First-principles data

According to vdW-DF2, GeO6Si2 (No. 5) (-4.5% biaxial strain in the (001) plane) has an electron effective mass of 0.55 m0. At the DFT-PBE level, wurtzite AlN (-0.75% biaxial strain in the (0001) plane) shows a static relative permittivity of 8.6. As measured, unstrained AlN (P63mc) has a static permittivity of 8.9 (at 1 GHz). According to DFT-PBE, BiLi2NbO6 (No. 148) (+2.25% biaxial strain in the (0001) plane) has an energy relative to the unstrained structure of 6.413 meV/atom and a half-trace of the in-plane stress tensor (compression negative) of 4.075 GPa. At the DFT-PBEsol level, K3P (No. 194) shows a ΔHf of -0.22 eV atom⁻¹. At the PET-MAD-S 1.6 (machine-learned potential) level, As3PPb6 (No. 166) shows an incompressibility of 39 GPa. According to DFT-PBE, CsPbFBr2 (P4/mmm) (-2.25% uniaxial strain along [110], other dimensions held) has an electron effective mass of 0.25 m0. At the DFT-PBEsol level, HfZrO4 (P-4m2) (remark: doubtful: it includes the strain energy of another functional's geometry) shows a ΔHf of -3.52 eV atom⁻¹. According to rSCAN, CdNiPt2 (No. 12) has a density of states within about 0.2 eV of the Fermi energy of 0.951 states/eV per atom and a ⟨vF⟩ of 3.417 10⁵ m/s. At the DFT-PBE level, O4Sc2Zn (No. 227) shows a lowest ω_opt(Γ) (< 0 if imaginary) of 111.6 cm-1. According to r2SCAN+rVV10, HfS3SeW (No. 156) (remark: doubtful) has a density of states within about 0.2 eV of the Fermi energy of 0.169 states/eV per atom. At the HSE06@PBE level, HfO4Si (No. 46) (+1% uniaxial strain along [100], other dimensions held) shows a calculated bandgap of 6.15 eV. In experiments on unstrained HfO4Si (amorphous), the band gap is 6.0 eV. According to DFT-r2SCAN, zinc-blende BeS (No. 216) (+1.5% uniaxial strain along [001]) has a volume per atom of 14.6 Å³/atom.